First-principles data

(CH3)2NNH2(ads) → CH3N(CH2)NH2(ads) + H(ads) on Ru(0001) at an O precoverage of 9.8 nm⁻², 1.02 nm² cell by harmonic transition-state theory on optB88-vdW//rev-vdW-DF2 (remark: the same calculation in rev-vdW-DF2 missed its lab check on clean surfaces' barriers; any barrier to entering the layer is left out; may be too fast, as any rise to the separated fragments isn't counted) -> log₁₀ of the reaction probability per gas-surface collision at 300 °C, without blocking by the layer 0.0
Al(CH3)3* to Al(CH3)2* + CH3* conversion on an acac-precovered Rh(111) surface (1.9 acac per nm²), 1.57 nm² cell, acac: acetylacetonate by harmonic transition-state theory on r2SCAN+rVV10//rev-vdW-DF2 (remark: the same calculation in rev-vdW-DF2 missed its lab check on clean surfaces' barriers; the slab's lower magnetic state isn't used; may be too fast, as any rise to the separated fragments isn't counted) -> log₁₀ of the reaction probability per gas-surface collision at 300 °C, without blocking by the layer 0.0
MoBr4* dissociation to MoBr3* + Br* on C2H5/Mo(110) with 3.6 C2H5 species/nm², 1.12 nm² cell by harmonic transition-state theory on r2SCAN+rVV10//rev-vdW-DF2 (remark: the same calculation in rev-vdW-DF2 missed its lab check on clean surfaces' barriers; the saddle has no imaginary mode on a rigid slab; an earlier saddle may be higher; may be too fast, as any rise to the separated fragments isn't counted; further bonds break past the saddle) -> log₁₀ of the reaction probability per gas-surface collision at 300 °C, without blocking by the layer 0.0
elementary step CH3OH* → CH2OH* + H* on EtCp-covered Ir(111) (1.9 EtCp nm⁻²), 1.61 nm² cell by harmonic transition-state theory on RPBE//rev-vdW-DF2 (remark: any barrier to entering the layer is left out) -> log₁₀ of the reaction probability per gas-surface collision at 300 °C, without blocking by the layer -11.8